First-principles data

cubic PtCa<sub>6</sub>O<sub>8</sub> (space group Fm-3m), electron carriers by HSE06 + spin-orbit coupling -> Seebeck coefficient at 300 K (doping 1e+18 per cm³) -552 μV/K, Seebeck coefficient at 300 K (doping 1e+19 per cm³) -355 μV/K, Seebeck coefficient at 300 K (doping 1e+20 per cm³) -170 μV/K, Seebeck coefficient at 300 K (doping 1e+21 per cm³) -48 μV/K
orthorhombic ZnBaOSe (space group Cmcm), free holes by r2SCAN + spin-orbit coupling -> Seebeck coefficient at 300 K (doping 1e+18 per cm³) 469 μV/K, Seebeck coefficient at 300 K (doping 1e+19 per cm³) 275 μV/K, Seebeck coefficient at 300 K (doping 1e+20 per cm³) 112 μV/K, Seebeck coefficient at 300 K (doping 1e+21 per cm³) 31 μV/K
orthorhombic InScO<sub>3</sub> (space group Pnma), electron carriers by HSE06 + spin-orbit coupling -> Seebeck coefficient at 300 K (doping 1e+18 per cm³) -381 μV/K, Seebeck coefficient at 300 K (doping 1e+19 per cm³) -192 μV/K, Seebeck coefficient at 300 K (doping 1e+20 per cm³) -58 μV/K
tetragonal Sn<sub>2</sub>CdBeAs<sub>4</sub> (space group I-4), electron carriers by r2SCAN + spin-orbit coupling (remark: The undoped crystal's own electrons and holes change the coefficient by 10 μV/K or more up to 10¹⁸ per cm³ at 900 K, and the second set's often at heavier doping and lower temperature too. Those values hang on the gap, and on giving electrons and holes the same relaxation time. r2SCAN usually makes a gap too narrow. HSE06 gives these bands a gap of 0.77 eV) -> Seebeck coefficient at 300 K (doping 1e+18 per cm³) -162 μV/K, Seebeck coefficient at 300 K (doping 1e+19 per cm³) -107 μV/K, Seebeck coefficient at 300 K (doping 1e+20 per cm³) -55 μV/K
cubic Sc<sub>2</sub>MgO<sub>4</sub> (space group Fd-3m), electron carriers by HSE06 + spin-orbit coupling -> Seebeck coefficient at 300 K (doping 1e+18 per cm³) -537 μV/K, Seebeck coefficient at 300 K (doping 1e+19 per cm³) -340 μV/K, Seebeck coefficient at 300 K (doping 1e+20 per cm³) -158 μV/K, Seebeck coefficient at 300 K (doping 1e+21 per cm³) -44 μV/K
tetragonal BiGaNi<sub>2</sub>Zr<sub>2</sub> (space group I-42d), free holes by r2SCAN + spin-orbit coupling (remark: The undoped crystal's own electrons and holes change the coefficient by 10 μV/K or more up to 10¹⁹ per cm³ at 600 K and up to 10²⁰ at 900 K, and the second set's often at heavier doping and lower temperature too. Those values, of which some even have their sign reversed, hang on the gap, and on giving electrons and holes the same relaxation time. HSE06 gives these bands a gap of 0.60 eV) -> Seebeck coefficient at 300 K (doping 1e+18 per cm³) 651 μV/K, Seebeck coefficient at 300 K (doping 1e+19 per cm³) 453 μV/K, Seebeck coefficient at 300 K (doping 1e+20 per cm³) 257 μV/K, Seebeck coefficient at 300 K (doping 1e+21 per cm³) 86 μV/K
monoclinic Bi<sub>2</sub>Pd<sub>3</sub>S<sub>2</sub> (space group C2/m), free holes by HSE06 + spin-orbit coupling -> Seebeck coefficient at 300 K (doping 1e+18 per cm³) -5 μV/K, Seebeck coefficient at 300 K (doping 1e+19 per cm³) -5 μV/K, Seebeck coefficient at 300 K (doping 1e+20 per cm³) -5 μV/K, Seebeck coefficient at 300 K (doping 1e+21 per cm³) -7 μV/K
trigonal Zn<sub>2</sub>Sr<sub>2</sub>O<sub>2</sub>TeS (space group P3m1), free holes by HSE06 + spin-orbit coupling -> Seebeck coefficient at 300 K (doping 1e+18 per cm³) 420 μV/K, Seebeck coefficient at 300 K (doping 1e+19 per cm³) 222 μV/K, Seebeck coefficient at 300 K (doping 1e+20 per cm³) 50 μV/K
cesium silver indium chloride double perovskite (space group Fm-3m), electron carriers by r2SCAN + spin-orbit coupling -> Seebeck coefficient at 300 K (doping 1e+18 per cm³) -339 μV/K, Seebeck coefficient at 300 K (doping 1e+19 per cm³) -156 μV/K, Seebeck coefficient at 300 K (doping 1e+20 per cm³) -43 μV/K
NaTaN2 (space group R-3m), holes by HSE06 + spin-orbit coupling -> Seebeck coefficient at 300 K (doping 1e+18 per cm³) 479 μV/K, Seebeck coefficient at 300 K (doping 1e+19 per cm³) 284 μV/K, Seebeck coefficient at 300 K (doping 1e+20 per cm³) 112 μV/K, Seebeck coefficient at 300 K (doping 1e+21 per cm³) 59 μV/K
hexagonal PdLaP (space group P6<sub>3</sub>/mmc), electron carriers by HSE06 + spin-orbit coupling -> Seebeck coefficient at 300 K (doping 1e+18 per cm³) -7 μV/K, Seebeck coefficient at 300 K (doping 1e+19 per cm³) -7 μV/K, Seebeck coefficient at 300 K (doping 1e+20 per cm³) -8 μV/K, Seebeck coefficient at 300 K (doping 1e+21 per cm³) -13 μV/K
cubic double perovskite strontium zinc tungstate, free holes by HSE06 + spin-orbit coupling -> Seebeck coefficient at 300 K (doping 1e+18 per cm³) 650 μV/K, Seebeck coefficient at 300 K (doping 1e+19 per cm³) 454 μV/K, Seebeck coefficient at 300 K (doping 1e+20 per cm³) 274 μV/K, Seebeck coefficient at 300 K (doping 1e+21 per cm³) 135 μV/K